Simulation summary

| Formula | Symmetry | System | Method | Remark | Result |
|---|---|---|---|---|---|
| interstitial C at the Σ9 (221)[1-10] symmetric tilt grain boundary in fluorite CoSi2 | - | one solute atom per 1.27 nm² | RPBE | not checked against measurements | Rice-Wang change in the work of separation per solute atom (negative if embrittling) (solute left where the cleavage finds it) 0.25 eV |
| amorphous HfO2 with 6.7 OH per 100 Å² of surface | - | reaction O-H* + HfCp2Cl2 → O-Hf(C5H5)2Cl* + HCl (HfCp2Cl2 = dichlorobis(cyclopentadienyl)hafnium) at a full inhibitor layer of (dimethylamino)trimethylsilane (bound by SiMe3(NMe2) + H* → SiC3H9* + C2H7N; 2.5 per nm²), less one molecule per cell,, cell footprint 1.19 nm², gas pressure set to 10 Pa | transition-state theory on r2SCAN+rVV10 | not checked against measurements; from a constrained structure, not a true saddle; one patch of a glass that a learned potential made; with estimated vibrations | Arrhenius activation energy of the reaction from the adsorbed state (250 °C) 1.39 eV; log10 of the prefactor of the reaction from the adsorbed state in s⁻¹ (250 °C) 13.4; log10 of the rate constant of the reaction from the adsorbed state in s⁻¹ (250 °C) 0.1; log10 of the reaction probability per collision (250 °C) -8.4 |
| monoclinic Hf0.5Zr0.5O2 (P21/c) alloyed with Ge and Ti at 6.25% and 6.25% of the metal sites, respectively | - | stress-free, Hf14Zr14Ge2Ti2O64 SQS supercell, one configuration | DFT-r2SCAN | not checked against measurements | shortest edge of the pseudocubic cell 5.098 Å; middle edge of the pseudocubic cell 5.129 Å; longest edge of the pseudocubic cell 5.336 Å |
| the reaction W(C6H6)2* → W(cyclo[CCHCHCHCHCH])(C6H6)* + H* on Si-terminated tetragonal WSi2(112) | - | - | rev-vdW-DF2 | this method puts whole depositions too far uphill | reaction energy (each species adsorbed separately) -2.10 eV |
| reaction step Ta(NH2)F4(ad) → Ta(HF)(NH)F3(ad) over ε-TaN(10-11) with nitrogen termination | - | - | r2SCAN+rVV10//rev-vdW-DF2 | the same calculation in rev-vdW-DF2 missed its lab check | activation barrier from the adsorbed reactant 1.66 eV |
| alpha-quartz SiO2 | P3221 | Hg on Si's site, in its lowest form at each charge | DFT-HSE06 | not checked against measurements | relaxation volume (charge -2, Fermi level at the valence band top) 26.0 Å³; relaxation volume (charge -2, Fermi level at the conduction band bottom) -7.6 Å³; slope of the formation energy with tensile biaxial strain in the (001) plane (charge -2, Fermi level at the valence band top) -111 meV/%; slope of the formation energy with tensile strain under uniaxial stress along [100] (charge -2, Fermi level at the valence band top, minimum over orientations) -78 meV/%; slope of the formation energy with tensile strain under uniaxial stress along [100] (charge -2, Fermi level at the valence band top, maximum over orientations) -10 meV/% |
| dissociation of adsorbed CH3CH2OH into adsorbed CH3CHOH and H on CO-precovered Rh(111) (9.9 CO per nm²) | - | supercell area of 1.01 nm² | r2SCAN+rVV10//rev-vdW-DF2 | not checked against measurements; includes a transfer of charge that depends on the cell, and is probably overstated; the slab's lower magnetic state isn't used | reaction energy (each species adsorbed separately) 0.10 eV |
| CC(O)CHC(CF3)O(ads) → CHC(CF3)O(ads) + CCO(ads) on Ru(0001) | - | - | RPBE//rev-vdW-DF2 | - | activation barrier from the adsorbed reactant 0.29 eV |
| Ne + Cr system (two neutral atoms in free space) | - | screened-to-unscreened ratio of the internuclear potential, for the lowest state found | scalar-relativistic r2SCAN | not checked against measurements | screening function (0.125 Å apart) 0.423; screening function (0.15 Å apart) 0.368; screening function (0.2 Å apart) 0.280; screening function (0.25 Å apart) 0.218; screening function (0.3 Å apart) 0.176; screening function (0.35 Å apart) 0.145 |
| a-InGaZnO4 at a low density of 5.24 g/cm³ | - | O atom (neighbours Ga at 1.81 Å (which has 4 O), Zn at 1.91 Å (4 O), In at 2.13 Å (5 O); 2.66 Å from the defect) at interstitial H (charge -1; as H on metal; nearest metals In at 1.8 Å, Zn at 2.7 Å, Zn at 2.7 Å, Ga at 2.9 Å and Ga at 3.3 Å) | HSE06 ΔSCF on r2SCAN geometries | not checked against measurements; a learned potential made the glass; usually not the lowest form at this charge; without the cell's charged background, about 0.2 eV higher per unit of positive charge | core-level O 1s binding-energy shift (relative to its element's mean in the defect-free film) -0.39 eV |
| Si | Fd-3m | slip by 1/6[11-2] on (111), in the glide set, with 2×10²⁰ free holes per cm³ | PBEsol on r2SCAN geometries | not checked against measurements | unstable stacking fault energy (relaxed only along the normal) 1709 mJ/m²; fault energy after the whole slip (relaxed only along the normal) 30.7 mJ/m² |
| F-43m phase of InAs with Mg-for-In substitution at 6.25% of the In positions (doping level 1.1×10²¹ cm⁻³) | - | ordered doping with neutral centers, lattice parameters constrained to undoped r2SCAN+rVV10 values, excluding spin-orbit coupling | HSE06 on r2SCAN geometries | not checked against measurements | shift of the valence band edge on doping (aligned at the host's cores) 0.064 eV; spectral weight kept by the valence band edge 99 %; share of the valence band edge on Mg 0.5 %; shift of the conduction band edge on doping (aligned at the host's cores) 0.189 eV; spectral weight kept by the conduction band edge 97 %; share of the conduction band edge on Mg 1.1 % |